First-principles data

Sc3Ta3AlGaN2 in Amm2, no. 38 was studied in rSCAN (remark: doubtful: it includes the strain energy of another functional's geometry), where its mixing enthalpy with respect to Amm2 Sc3Ta3Al2N2 and Amm2 Sc3Ta3Ga2N2 equals 17.77 meV per atom.